Task: estimate the PBEsol+DMFT result for neutral V_Mn in orthorhombic MnSiY (Pnma) (24-atom supercell).
Answer: largest local d moment surviving at long times in the paramagnet 3.348 μ_B and largest instantaneous d-shell moment m_inst 3.536 μ_B

Q: What does r2SCAN meta-GGA give for tetragonal Ca4InSb (P4/mmm)?
A: The lattice parameter along the a axis is 5.345 angstrom and the unit-cell edge length c is 7.525 angstrom.

Q: What does HISS give for tetragonal Mg4Sr(001) (I4/m) (thickness t = 10.6 Å)?
A: The theoretical E_g is 0.00 eV.

Q: What does HSE06 hybrid DFT give for tetragonal Al3Sc5(110) (P4/mmm) (thickness t = 11.0 Å)?
A: The work function Φ is 3.33 eV.

Task: estimate the MGGAC result for neutral V_Ca (next to 6 Ca and 6 Sr) in trigonal Ca4LaSr2 (P3m1) (28-atom supercell).
Answer: DOS near E_F (about ±0.4 eV) 1.208 states/eV per atom

Task: estimate the r²SCAN+rVV10 result for Sr2CoNbO6 (Fm-3m).
Answer: theoretical largest gap near E_F 1.567 eV and theoretical energy gap between occupied and unoccupied states 1.567 eV

Task: estimate the r²SCAN+rVV10 result for Br substituting for Te (next to 6 Pb) in Pb2SnSTe2 (P3m1) (1 in 8) (remark: doubtful).
Answer: net spin magnetic moment per cell 0.000 μ_B and largest atomic spin magnetic moment 0.000 μ_B

Q: What does PBEsol+DMFT give for a (100) slab of NiS2 (around 9 Å in thickness)?
A: The largest local d moment surviving at long times in the paramagnet is 0.318 μ_B, the largest instantaneous d-shell moment m_inst is 1.101 μ_B and the QP mass enhancement is 1.629.

Task: estimate the HSE06 hybrid DFT result for neutral Hg_i in trigonal Cd3Hg3SeTe5 (P3m1) (36-atom supercell).
Answer: theoretical largest gap near E_F 0.452 eV and theoretical energy gap between occupied and unoccupied states 0.452 eV

Q: What does HSE06 hybrid DFT give for monoclinic AcLi2RbSb2 (C2/m)?
A: The G_H is 19.93 GPa, the modulus of elasticity (Hill average) is 47.36 GPa, the Poisson's ratio (Hill) is 0.188, the longitudinal sound velocity v_l (polycrystalline) is 3.247 km/s, the v_t (polycrystal) is 2.012 km/s and the θ_D from elastic constants is 208.0 K.

Q: What does DFT (PBEsol) give for tetragonal Cl4Cs2F2Ge (I4/mmm)?
A: The average electron effective mass is 0.75 m_e.

Task: estimate the DFT-LDA result for rhombohedral AsB4PSb2 (R3m) (remark: doubtful: it includes the strain energy of another functional's geometry).
Answer: ΔH_f 0.17 eV per atom